First-principles data

crystal & space group & method & density of states within about 0.2 eV of the Fermi level [states/eV per atom] \\
\hline
Be6NiZn & R-3m & PBEsol & 0.192 \\